Simulation summary

HISS run on quartz (SiO₂) (P3₂21), C-on-O substitution adjacent to an As-on-Si substitution (C_O–As_Si), net spin moment: 2 μB for charge +3, 1 μB for charge +2, metastable defect configuration for charge +2 (remark: it has rearranged away from the named sites; one charge is never the lowest (negative U); the same atoms are lower as another defect; the spin is unsure; the pair isn't bound at some charges; an unsure charge correction; such values missed their lab check) finished: vertical emission energy for radiative electron capture at charge state +3 = 5.64 eV, Franck-Condon photoionization energy for electron release from charge +2 = 8.90 eV, E_em for hole capture at q = +2 (vertical, if radiative) = 0.07 eV, E_abs for hole photoemission to the valence band from q = +3 (vertical) = 3.33 eV